Simulation summary

Calculations on rock salt Zn0.67Mg0.33O with S on 2.08% of the anion sites (zero pressure, one Zn32Mg16O47S SQS) with r2SCAN (remark: the same calculation in r2SCAN+rVV10 missed its lab check) yield an energy above the wurtzite phase of 90.0 meV per formula unit. Calculations on zb-ZnO:Na,Sc with Na on 8.33% and Sc on 8.33% of cation sites (zero pressure, one Zn40Na4Sc4O48 SQS) with r2SCAN+rVV10 (remark: not checked against measurements) yield an energy above the wurtzite phase of 18.4 meV per formula unit. With r2SCAN, we obtain for zb-AlN:Mg,Sn with Mg on 8.33% and Sn on 8.33% of cation sites (zero pressure, one Al40Mg4Sn4N48 SQS) (remark: not checked against measurements) an energy above the wurtzite phase of 30.9 meV per formula unit. With PBEsol, we obtain for rock salt AlN with Hf on 2.08% of the cation sites and C on 2.08% of the anion sites (stress-free, one quasi-random Al47HfCN47 cell) (remark: the same calculation in r2SCAN+rVV10 missed its lab check) an energy above the wurtzite phase of 210.0 meV per formula unit. Calculations on zincblende Al0.67Sc0.33N containing substitutional Si (4.17 at.%, cation basis) and C (4.17 at.%, anion basis) (zero pressure, one Al30Sc16Si2C2N46 SQS) with HSE06 on r2SCAN+rVV10 geometries (remark: not checked against measurements) yield an energy above the wurtzite phase of 106.4 meV per formula unit. With r2SCAN, we obtain for zb-GaN:Ca,Ge with Ca on 4.17% and Ge on 4.17% of cation sites (zero pressure, one Ga44Ca2Ge2N48 SQS) (remark: not checked against measurements) an energy above the wurtzite phase of 28.7 meV per formula unit. Calculations on sphalerite-type Zn0.67Mg0.33O with Ca occupying 16.7% of the cation sublattice (zero pressure, one Zn24Mg16Ca8O48 SQS) with r2SCAN+rVV10 (remark: not checked against measurements) yield an energy above the wurtzite phase of 43.2 meV per formula unit. With r2SCAN+rVV10, we obtain for vacancy-compensated layered hexagonal Zn0.67Mg0.33O (buckling fixed at zero, 8.33 cation% Na, 4.17% of O sites vacant) (zero pressure, one Zn28Mg16Na4O46 SQS) (remark: not checked against measurements) an energy above the wurtzite phase of 34.0 meV per formula unit. Calculations on sphalerite-type BeO with Mg occupying 8.33% of the cation sublattice (zero pressure, one Be44Mg4O48 SQS) with r2SCAN+rVV10 (remark: not checked against measurements) yield an energy above the wurtzite phase of 22.1 meV per formula unit. Calculations on zb-GaN:Zn,Sn with Zn on 25% and Sn on 25% of cation sites (zero pressure, one Ga24Zn12Sn12N48 SQS) with r2SCAN (remark: not checked against measurements) yield an energy above the wurtzite phase of 1.8 meV per formula unit. With r2SCAN, we obtain for zb-GaN:Be,Ti with Be on 12.5% and Ti on 12.5% of cation sites (zero pressure, one Ga36Be6Ti6N48 SQS) (remark: not checked against measurements) an energy above the wurtzite phase of -2.1 meV per formula unit. Calculations on held-flat layered hexagonal AlN with P on the anion site at 4.17% occupancy (unstrained Al48P2N46 supercell) with HSE06 on r2SCAN+rVV10 geometries (remark: not checked against measurements) yield an energy above the wurtzite phase of 291.1 meV per formula unit. With LDA, we obtain for zinc blende AlN with Mg on 4.17% of the cation sites and Ge on 4.17% of the cation sites (stress-free, one quasi-random Al44Mg2Ge2N48 cell) (remark: not checked against measurements) an energy above the wurtzite phase of 52.8 meV per formula unit. Calculations on NaCl-type Al0.67Sc0.33N with 2.08% Zn and 2.08% Hf substitution on the cation sublattice (zero pressure, one Al30Sc16HfZnN48 SQS) with PBEsol (remark: the same calculation in r2SCAN+rVV10 missed its lab check) yield an energy above the wurtzite phase of 33.5 meV per formula unit. With r2SCAN, we obtain for zincblende Al0.75Sc0.25N containing substitutional Ca (2.08 at.%, cation basis) and O (2.08 at.%, anion basis) (zero pressure, one Al35Sc12CaN47O SQS) (remark: not checked against measurements) an energy above the wurtzite phase of 108.1 meV per formula unit. Calculations on layered hexagonal (held flat) BeO with Zn on 16.7% of the cation sites (stress-free, one quasi-random Be40Zn8O48 cell) with HSE06 on r2SCAN+rVV10 geometries (remark: not checked against measurements) yield an energy above the wurtzite phase of 235.3 meV per formula unit.